Task: estimate the vdW-DF-cx result for an isolated sheet of ordered GeSe0.5Te0.5 (strained +1.5% along both in-plane axes) (remark: doubtful).
Answer: valence band maximum below the vacuum level 4.62 eV

Q: What does HSEsol give for an isolated sheet of InSiTe3 (strained -3% along both in-plane axes)?
A: The valence band maximum below the vacuum level is 5.47 eV.